Computed values

[DFT (PBE)] Mg₇ZnO₈ (magnesium zinc oxide) (P2/m) (remark: without LO-TO splitting): highest phonon wavenumber at q = 0 (without LO–TO splitting) = 644 1/cm